Calculated properties

TaV4Mo5 intermetallic (P4/mmm) / hybrid DFT (HSE06) / density of electronic states g(E) within roughly 0.2 eV on either side of the Fermi level: 0.633 states/eV per atom
Rh2Ni3 intermetallic, (0001)-oriented slab, approx. thickness: 10 Å, orientation: {111} (parent cubic basis), substitution: Co for outermost Ni / DFT (PBEsol) / density of electronic states g(E) within roughly 0.2 eV on either side of the Fermi level: 1.297 states/eV per atom / spin polarisation near the Fermi level: -26.47 % / highest spin moment of any atom: 1.985 μB
Sc3NiZn2 (Cmmm), (010) surface, 6.9 Å film / hybrid DFT (HSE06) / density of electronic states g(E) within roughly 0.2 eV on either side of the Fermi level: 0.896 states/eV per atom
Ir2AuZn3 intermetallic (P4/mmm), (110) surface plane, film 4.4 angstroms in thickness / DFT (r2SCAN) / density of electronic states g(E) within roughly 0.2 eV on either side of the Fermi level: 0.983 states/eV per atom
(11-20)-oriented HfZrSbAs surface (P-3m1), film 9.7 angstroms in thickness / rev-vdW-DF2 / density of electronic states g(E) within roughly 0.2 eV on either side of the Fermi level: 0.512 states/eV per atom
Ta4IrCo intermetallic (P4/mcc), (101) surface plane, film 7.8 angstroms in thickness / DFT-LDA / density of electronic states g(E) within roughly 0.2 eV on either side of the Fermi level: 1.020 states/eV per atom
Sc2SiSe (R-3m) / r2SCAN+SOC / density of electronic states g(E) within roughly 0.2 eV on either side of the Fermi level: 0.186 states/eV per atom / average band velocity magnitude at E_F: 5.514 10⁵ m/s
V5Cu intermetallic (Cmmm), (010) surface plane, film 18.0 angstroms in thickness / DFT (r2SCAN) / density of electronic states g(E) within roughly 0.2 eV on either side of the Fermi level: 1.353 states/eV per atom
LaGa3 intermetallic (C2/m), (010) surface plane, film 10.6 angstroms in thickness / hybrid DFT (HSE06) / density of electronic states g(E) within roughly 0.2 eV on either side of the Fermi level: 0.304 states/eV per atom
VCr (Cmmm), (010) surface, 8.3 Å film / DFT-LDA / density of electronic states g(E) within roughly 0.2 eV on either side of the Fermi level: 0.991 states/eV per atom
SrCrF6 (strontium chromium fluoride) (R-3m) / MS0 (remark: doubtful: the run may have ended in a false, metastable or unconverged electronic or spin state) / density of electronic states g(E) within roughly 0.2 eV on either side of the Fermi level: 0.562 states/eV per atom / spin polarisation near the Fermi level: 100 %
Sc4RhNi2 intermetallic (R-3m), (0001) surface plane, film 14.4 angstroms in thickness / DFT (r2SCAN) / density of electronic states g(E) within roughly 0.2 eV on either side of the Fermi level: 0.499 states/eV per atom
Mg4RhAu2Ag intermetallic (R-3m), (11-20) surface plane, film 6.8 angstroms in thickness / DFT (PBEsol) (remark: doubtful) / density of electronic states g(E) within roughly 0.2 eV on either side of the Fermi level: 0.411 states/eV per atom
(0001)-oriented D019 Co3Pt surface, film 4.1 angstroms in thickness / r2SCAN+SOC / density of electronic states g(E) within roughly 0.2 eV on either side of the Fermi level: 0.858 states/eV per atom / highest spin moment of any atom: 2.107 μB / maximum on-site orbital magnetic moment (absolute value): 0.123 μB
BaLaAu4 intermetallic, (11-20)-oriented slab, slab thickness of about 7 Å, surface indexed in the ordered cell / TM (remark: doubtful) / density of electronic states g(E) within roughly 0.2 eV on either side of the Fermi level: 0.521 states/eV per atom
PdCu3 intermetallic (I4/mmm) / TM / density of electronic states g(E) within roughly 0.2 eV on either side of the Fermi level: 0.335 states/eV per atom / average band velocity magnitude at E_F: 7.810 10⁵ m/s